* CrCo2In (I4/mmm): DFT-PBEsol density of states within about 0.4 eV of the Fermi level 1.159 states/eV per atom, spin polarisation near the Fermi level 65.69 %, largest spin moment on one atom 1.730 μB
* IrIn (Pm-3m, No. 221): r2SCAN+SOC density of states within about 0.4 eV of the Fermi level 0.508 states/eV per atom
* Sc3AlSi2 (Immm, No. 71): DFT-r2SCAN density of states within about 0.4 eV of the Fermi level 0.516 states/eV per atom
* Ca3HfZr2Bi6 (C2/m, No. 12): DFT-PBEsol density of states within about 0.4 eV of the Fermi level 0.328 states/eV per atom, highest zone-centre vibration of the computed cell 183.0 cm⁻¹, energy of mixing from CaZrBi2 and CaHfBi2 in the R-3m structure -0.105 meV/atom
* FeIr3 (P4/mmm, No. 123), biaxially strained by +0.75% in the (001) plane: BEEF-vdW density of states within about 0.4 eV of the Fermi level 1.118 states/eV per atom, largest spin moment on one atom 2.743 μB, energy relative to the unstrained cell 2.113 meV/atom, mean in-plane stress, positive in tension 3.158 GPa
* TiGaSb (P4/nmm): r2SCAN+SOC density of states within about 0.4 eV of the Fermi level 0.742 states/eV per atom
* BaSrAu4Ag2Zn4 (C2/m, No. 12): r2SCAN+D3(BJ) density of states within about 0.4 eV of the Fermi level 0.342 states/eV per atom, energy of mixing from SrAu2AgZn2 and BaAu2AgZn2 in the P-3m1 structure 4.929 meV/atom
* HfTi4S4Se6 (P3m1), -3.6% uniaxial strain along [1-100], other dimensions held: rVV10 density of states within about 0.4 eV of the Fermi level 0.358 states/eV per atom, energy relative to the unstrained cell 10.64 meV/atom, uniaxial stress, positive in tension -4.383 GPa
* HfTiSnPtSe8 (P2/m): r2SCAN+D3(BJ) density of states within about 0.4 eV of the Fermi level 0.250 states/eV per atom, highest zone-centre vibration of the computed cell 291.2 cm⁻¹
* Hf4PbSiAs6 (I-42m, No. 121): rMS-RPBEl density of states within about 0.4 eV of the Fermi level 0.383 states/eV per atom
* Y2ZrScP2 (Immm, No. 71): AM05 density of states within about 0.4 eV of the Fermi level 1.018 states/eV per atom
* Ca3NbSn2O9 (P-3m1, No. 164): DFT-HSE06 (remark: doubtful: the run may have ended in a false, metastable or unconverged electronic or spin state) density of states within about 0.4 eV of the Fermi level 0.199 states/eV per atom
* Nb5Si (Cmmm, No. 65): DFT-HSE06 density of states within about 0.4 eV of the Fermi level 0.606 states/eV per atom
* Mg3Sn3S2Se4 (P-3m1, No. 164): WC density of states within about 0.4 eV of the Fermi level 0.113 states/eV per atom
* Mn2AlPd9 (P-3m1, No. 164): r2SCAN+rVV10 density of states within about 0.4 eV of the Fermi level 0.729 states/eV per atom, spin polarisation near the Fermi level -10.30 %, largest spin moment on one atom 4.219 μB, energy of mixing from MnPd3 and AlPd3 in the Pm-3m structure 1.043 meV/atom
* BaVN3 (Cmcm, No. 63): LAK density of states within about 0.4 eV of the Fermi level 0.147 states/eV per atom
* Ba2Zn3 (C2/m): optPBE-vdW density of states within about 0.4 eV of the Fermi level 0.772 states/eV per atom
* Hf3ZrNi2Ga6 (R3m): DFT-PBEsol density of states within about 0.4 eV of the Fermi level 0.753 states/eV per atom, shear modulus (Hill average) 82.02 GPa, Young's modulus (Hill average) 207.0 GPa, highest zone-centre vibration of the computed cell 305.6 cm⁻¹, energy of mixing from Hf2NiGa3 and Zr2NiGa3 in the R-3m structure 0.442 meV/atom, Poisson's ratio (Hill average) 0.262
* Cr3WSb8 (P422, No. 89), biaxially strained by -2.4% in the (110) plane: r2SCAN+rVV10 density of states within about 0.4 eV of the Fermi level 0.502 states/eV per atom, spin polarisation near the Fermi level 23.01 %, largest spin moment on one atom 3.667 μB, energy relative to the unstrained cell 12.56 meV/atom, mean in-plane stress, positive in tension -4.037 GPa
* V3Ta2NbC6 (P4mm, No. 99): vdW-DF2 density of states within about 0.4 eV of the Fermi level 0.497 states/eV per atom
* Ti2Ir2RhPt3 (Fmmm, No. 69): BLYP density of states within about 0.4 eV of the Fermi level 0.550 states/eV per atom
* rock-salt YSb (Fm-3m): DFT (LDA) density of states within about 0.4 eV of the Fermi level 0.156 states/eV per atom, shear modulus (Hill average) 38.71 GPa, Young's modulus (Hill average) 97.93 GPa, elastic constant C11 172.5 GPa, elastic constant C12 17.92 GPa, elastic constant C44 23.41 GPa
* Zr3PdPt2Zn3In3 (Imm2), at 5 GPa: vdW-DF2 density of states within about 0.4 eV of the Fermi level 0.415 states/eV per atom
* Sc3S4 (C2/m, No. 12): DFT-HSE06 density of states within about 0.4 eV of the Fermi level 0.230 states/eV per atom
* HfTa2Pt2S10 (C2/m, No. 12), biaxially strained by -0.75% in the (100) plane: r2SCAN+D3(BJ) density of states within about 0.4 eV of the Fermi level 0.282 states/eV per atom, energy relative to the unstrained cell 0.892 meV/atom, mean in-plane stress, positive in tension -0.996 GPa
* TaTiNb4Si4 (P4/m, No. 83): DFT-r2SCAN density of states within about 0.4 eV of the Fermi level 0.471 states/eV per atom, highest zone-centre vibration of the computed cell 484.9 cm⁻¹, energy of mixing from TiNb2Si2 and TaNb2Si2 in the P4/mbm structure -2.572 meV/atom
* MnAl2Pd9 (P-3m1, No. 164): DFT-r2SCAN density of states within about 0.4 eV of the Fermi level 0.727 states/eV per atom, spin polarisation near the Fermi level 0.73 %, highest zone-centre vibration of the computed cell 240.9 cm⁻¹, largest spin moment on one atom 4.250 μB
* Sr8RuIr3 (Pm-3m), -1% uniaxial strain along [111]: HISS density of states within about 0.4 eV of the Fermi level 0.592 states/eV per atom, energy relative to the unstrained cell 0.156 meV/atom, uniaxial stress, positive in tension -0.169 GPa
* Sc6As2PSe3 (C2/m, No. 12), under uniaxial strain of +1.2% in the [100] direction: DFT-r2SCAN density of states within about 0.4 eV of the Fermi level 0.406 states/eV per atom, energy relative to the unstrained cell 1.340 meV/atom, uniaxial stress, positive in tension 1.792 GPa
* Hf5NbAu2 (P-4m2, No. 115): DFT-r2SCAN density of states within about 0.4 eV of the Fermi level 0.752 states/eV per atom, highest zone-centre vibration of the computed cell 246.2 cm⁻¹, energy of mixing from Nb3Au and Hf3Au in the Pm-3n structure -21.05 meV/atom
* LaYH4 (P4/nmm), 2 + 2 superlattice: r2SCAN+SOC density of states within about 0.4 eV of the Fermi level 0.255 states/eV per atom
* W4Si3Ge5 (Imm2), at 15 GPa: BEEF-vdW density of states within about 0.4 eV of the Fermi level 0.198 states/eV per atom